Simulation summary

| formula | symmetry | case | functional | average DOS within approximately ±0.4 eV of the Fermi level [states/eV per atom] |
|---|---|---|---|---|
| trigonal Pt₇Rh₄Ru | P-3m1 | Cu-on-Pt substitution (CuPt) (site 1 of 4), 14.3% Cu | HSEsol+SOC | 1.001 |
| monoclinic Ga₃B₅N₄As₄ | Cm | neutral As antisite on the Ga site (AsGa) (next to 2 N), 32-atom cell | rMS-RPBEl | 0.091 |
| cubic AlScYMg | F-43m | neutral Mg vacancy (VMg), 32-atom cell | r2SCAN-L | 0.709 |
| Zr8C3N5 | Cm | neutral Zr vacancy (site 3 of 8), 48-atom cell | r2SCAN+rVV10 | 0.209 |
| monoclinic Al₂Cu₉Sr₃ | C2/m | Ni-on-Cu substitution (NiCu) (4-fold site), 1 in 18 | r²SCAN | 0.420 |
| B2 PdAl | Pm-3m | Mg substituting for Pd, 1 in 16 | rev-vdW-DF2 | 0.320 |
| HfTi5C3 | C2/m | Mo substituting for Hf, 1 in 4 | OFR2 | 0.624 |
| Ti3Sn | Pm-3m | Cu substituting for Ti, 1 in 24 | r2SCAN+rVV10 | 1.298 |